Simulation summary

Within rev-vdW-DF2, the reaction Al(CH3)3* → Al(CH3)2* + CH3* on Rh(111) precovered with 1.9 acac per nm² (1.57 nm² cell, acac: acetylacetonate) is found to have a TS Al···C distance (bond cleavage) of 2.77 angstrom, a ν_imag of the transition state (magnitude, slab frozen) of 88 cm^-1, a net atomic Bader charges summed over the adsorbate in the transition state of 0.85 e and a ZPVE correction to the forward barrier height of -0.01 eV.

Within rev-vdW-DF2, adsorbed Al(CH3)3 splitting into adsorbed Al(CH3)2 and adsorbed CH3 on the Al-terminated (110) facet of Al3Ta, precovered with 8.6 CH3O nm⁻² (1.4 nm² cell) (remark: the layer has a lower arrangement that the search missed; the saddle has no imaginary mode on a rigid slab; the surface itself rearranges; the layer rearranges into a higher form than its reference, and a lower one may exist; getting through the layer probably has a higher barrier) is found to have a TS Al···C distance (bond cleavage) of 2.75 angstrom, a net atomic Bader charges summed over the adsorbate in the transition state of -0.63 e and a ZPVE correction to the forward barrier height of 0.12 eV.

Al(C2H5)* + H* → Al* + C2H6* on the Al-terminated NiAl(100) surface was studied in rev-vdW-DF2, where its TS Al···C distance (bond cleavage) equals 2.21 angstrom, its dTS(C-H), forming bond equals 1.52 angstrom, its ν_imag of the transition state (magnitude, slab frozen) equals 1377 cm^-1, its net atomic Bader charges summed over the adsorbate in the transition state equals -0.37 e and its ZPVE correction to the forward barrier height equals -0.03 eV.

Al(C2H5)2F* → Al(C2H5)F* + C2H5* on aluminum-terminated D0₂₃-phase ZrAl3(110) was studied in rev-vdW-DF2, where its TS Al···C distance (bond cleavage) equals 2.56 angstrom, its ν_imag of the transition state (magnitude, slab frozen) equals 45 cm^-1, its net atomic Bader charges summed over the adsorbate in the transition state equals -1.20 e and its ZPVE correction to the forward barrier height equals -0.01 eV.

Al(CH3)3* dissociation to Al(CH3)2* and CH3* on the Al-terminated Al3Ti(110) surface at a precoverage of 6.4 I nm⁻² (1.4 nm² cell) was studied in rev-vdW-DF2 (remark: the layer has a lower arrangement that the search missed; the layer rearranges into a higher form than its reference, and a lower one may exist), where its TS Al···C distance (bond cleavage) equals 2.92 angstrom, its ν_imag of the transition state (magnitude, slab frozen) equals 55 cm^-1, its net atomic Bader charges summed over the adsorbate in the transition state equals 0.01 e and its ZPVE correction to the forward barrier height equals 0.03 eV.

Within rev-vdW-DF2, the reaction Al(Me-amd)(C2H5)* → Al(Me-amd)* + C2H5* on Al/Cu-terminated η2-CuAl(001) (axes b < c < a) (Me-amd: N,N'-dimethylacetamidinate) (remark: a much lower path may exist) is found to have a TS Al···C distance (bond cleavage) of 2.90 angstrom, a ν_imag of the transition state (magnitude, slab frozen) of 55 cm^-1, a net atomic Bader charges summed over the adsorbate in the transition state of 0.18 e and a ZPVE correction to the forward barrier height of -0.04 eV.

Within rev-vdW-DF2, the ligand dissociation step Al(CH3CH(CH2)CH3)F2_ads → AlF2_ads + CH3CH(CH2)CH3_ads on the Al-terminated Ni2Al3(10-11) slab is found to have a TS Al···C distance (bond cleavage) of 2.48 angstrom, a ν_imag of the transition state (magnitude, slab frozen) of 29 cm^-1, a net atomic Bader charges summed over the adsorbate in the transition state of -1.47 e and a ZPVE correction to the forward barrier height of -0.03 eV.

the dissociation of adsorbed Al(CH3)2Cl into adsorbed Al(CH3)Cl and CH3 on the Al/Co-terminated CoAl(110) surface already bearing 6.6 CH3 per nm² (0.91 nm² cell) was studied in rev-vdW-DF2 (remark: the barrier may be too high, as the path starts above the reactants' lowest state; the saddle has no imaginary mode on a rigid slab), where its TS Al···C distance (bond cleavage) equals 3.03 angstrom, its net atomic Bader charges summed over the adsorbate in the transition state equals -0.17 e and its ZPVE correction to the forward barrier height equals -0.01 eV.